Calculations on vacancy-mediated migration of ruthenium in ScAl intermetallic in Pm-3m, No. 221 (substituting for Al, as a complex with a vacant Al site) with PBEsol on r2SCAN geometries (remark: the same calculation in r2SCAN missed its lab check; the whole cell distorts, so it may depend on the cell's size; an upper bound) yield a Q at fixed vacancy concentration of 2.61 eV.

With optB86b-vdW on r2SCAN geometries, we obtain for Na migration by the vacancy mechanism in OsAl in Pm-3m (on Al's site, paired with a vacancy of Al) (remark: the same calculation in r2SCAN missed its lab check; a lower, disordered structure isn't counted) a Q at fixed vacancy concentration of 2.74 eV.

With r²SCAN, we obtain for Pt migration by the vacancy mechanism in Pd2Si in P-62m (on Pd's site, paired with a vacancy of Pd) (remark: this method missed its lab check) a Q at fixed vacancy concentration of 0.97 eV.

Calculations on vacancy-mediated migration of lanthanum in molybdenum silicide (MoSi2) in I4/mmm, No. 139 (substituting for Si, as a complex with a vacant Si site) with PBEsol on r2SCAN geometries (remark: the same calculation in r2SCAN missed its lab check; may not be converged with the cell's size) yield a Q at fixed vacancy concentration of -0.43 eV.

With RPBE on r2SCAN geometries, we obtain for vacancy-mediated migration of molybdenum in tantalum nitride (TaN) in P-62m, No. 189 (substituting for Ta, as a complex with a vacant Ta site) (remark: the same calculation in r2SCAN missed its lab check; may not be converged with the cell's size) a Q at fixed vacancy concentration of 3.82 eV.

Calculations on vacancy-mediated migration of osmium in niobium nitride (NbN) in P-6m2, No. 187 (substituting for N, as a complex with a vacant N site) with r²SCAN (remark: this method missed its lab check; may not be converged with the cell's size) yield a Q at fixed vacancy concentration of 1.45 eV.

Calculations on vacancy-mediated migration of tin in zirconium carbide (ZrC) in Fm-3m, No. 225 (substituting for C, as a complex with a vacant C site) with PBEsol on r2SCAN geometries (remark: the same calculation in r2SCAN missed its lab check) yield a Q at fixed vacancy concentration of 2.88 eV.

Calculations on vacancy-mediated migration of beryllium in Mo3Al intermetallic in Pm-3n, No. 223 (Be substituting for Mo together with an Mo vacancy as the initial state, whose lowest-energy solute-vacancy complex places Be on an Al site) with PBEsol on r2SCAN geometries (remark: the same calculation in r2SCAN missed its lab check; an upper bound) yield a Q at fixed vacancy concentration of 2.10 eV.

With PBEsol on r2SCAN geometries, we obtain for W migration by the vacancy mechanism in Ni2Al3 in P-3m1 (on Ni's site, paired with a vacancy of Ni) (remark: the same calculation in r2SCAN missed its lab check; an upper bound) a Q at fixed vacancy concentration of 1.58 eV.

With r²SCAN, we obtain for vacancy-mediated migration of potassium in titanium silicide (TiSi2) in Fddd, No. 70 (substitutional on the Si site, paired with V_Si, lattice parameters a < b < c) (remark: this method missed its lab check) a Q at fixed vacancy concentration of 0.22 eV.